Calculated properties

crystal & symmetry & case & method & remark & result & experiment \\
\hline
GaAl3 & P21/m, monoclinic & (100) surface plane, 19.9 Å thick layer & PET-OMat-S (machine-learned potential) & - & surface energy per unit area 0.62 J/m2 & - \\
AlSb & - & (110) surface plane, 8.7 Å thick layer & PBE+D3 & doubtful: it includes the strain energy of another functional's geometry & surface energy per unit area 0.73 J/m2 & - \\
Mo3Co3Ge2Si2 & Pm, monoclinic & - & r2SCAN+rVV10 & - & cell volume per atom 13.8 A^3/atom & - \\
Li3Ag & Fm-3m, cubic & - & WC & doubtful: it includes the strain energy of another functional's geometry & mixing enthalpy (reference states: Li and Ag, both in space group Im-3m) -144.5 meV/atom & - \\
Si6C5Ge & Cm, monoclinic & neutral Si antisite on the C site (SiC) (site 5 of 5), 24-atom supercell, referenced to the pure elements & PBE & - & formation enthalpy 3.01 eV & - \\
TaWMoS6 & Cm & - & rev-vdW-DF2 & - & a-axis lattice constant 12.21 angstrom; b-axis lattice constant 3.232 angstrom; cell parameter along the c axis 9.596 angstrom & - \\
CsRbPb2Sn2O7 & P3, trigonal & - & PBEsol & - & hole effective mass (harmonic mean over directions) 3.686 mₑ; formation energy referenced to the P-3 phases of Cs2Pb2Sn2O7 and Rb2Pb2Sn2O7 1.325 meV/atom & - \\
Ir2NbVO8 & Pmmm, orthorhombic & Cl on the O site (Cl_O) (next to 1 Ir and 2 Nb), on 1 of 16 sublattice sites & r2SCAN & - & density of states N(E) averaged over approximately E_F ± 0.4 eV 0.384 states/eV per atom; spin polarisation of the electronic states near the Fermi level 28.51 %; total magnetic moment per cell 0.960 Bohr magnetons; max. atomic spin moment m_s 0.882 Bohr magnetons & - \\
PbGe5 & C2/m, monoclinic & - & PBE+D3 & - & B_0 46 GPa & - \\
ScGaN2 & Fd-3m & (001) surface, 10.9 Å film & PBEsol & - & computed energy gap 1.26 eV & - \\
ZrTiGe2Si2 & F222, orthorhombic & - & r2SCAN & - & cell volume per atom 16.2 A^3/atom & - \\
Mg2Zn3S5 & R3m, rhombohedral & (11-20) surface plane, 7.7 Å thick layer & PBEsol & - & surface energy per unit area 0.52 J/m2 & - \\
InAu2BiSb2 & R3m, rhombohedral & - & PET-OMat-S (machine-learned potential) & - & elastic stiffness coefficient c44 4.23 GPa & - \\
SnGe3 & P63mc, hexagonal & neutral Ge antisite on the Sn site (GeSn), 32-atom cell, Sn-rich growth conditions & MACE-MPA-0 (machine-learned potential) & - & formation enthalpy -0.05 eV & - \\
moganite (SiO2) & C2/c & (001) surface, 3.4 Å film & r2SCAN & - & average nearest-neighbor distance 1.665 angstrom; z_max − z_min of the slab's atomic positions 1.925 angstrom; shortest interatomic distance d_min 1.643 angstrom & - \\
GaAl2As2Sb & P3m1, trigonal & - & PET-OMat-S+D3(BJ) (machine-learned potential) & - & cell volume per atom 24.9 A^3/atom & - \\
GaSb & - & (110) surface plane, 4.3 Å thick layer & LAK & doubtful: it includes the strain energy of another functional's geometry & surface energy per unit area 0.43 J/m2 & - \\
M'-YTaO4 & P2/c & N substituting for O (3-fold site), 3.12% N & LDA & - & total magnetic moment per cell 1 Bohr magnetons; max. atomic spin moment m_s 0.640 Bohr magnetons & - \\
W3Mo2Si10 & Fmmm, orthorhombic & - & MACE-MPA-0 (machine-learned potential) & - & cell volume per atom 13.5 A^3/atom & - \\
InAlGa2O6 & R3, rhombohedral & - & MACE-MPA-0+D3(BJ) (machine-learned potential) & - & cell volume per atom 10.2 A^3/atom & - \\
CoCuSi2 & Pmn21 & - & LDA & - & density of states N(E) averaged over approximately E_F ± 0.2 eV 0.395 states/eV per atom & - \\
monoclinic InSe & - & 2D form, 3L & HSE06@PBE & - & computed E_g^dir 2.128 eV & bulk InSe (rhombohedral, R3m): smallest direct gap 1.35 eV \\
BaN2 & C2/c, monoclinic & (010) surface plane, 4.4 Å thick layer & PBEsol & - & surface energy per unit area 0.71 J/m2 & - \\
CdSiO3 & C2/m, monoclinic & (100) surface plane, 13.5 Å thick layer & PBE & - & E_vac − E_CBM 4.86 eV & - \\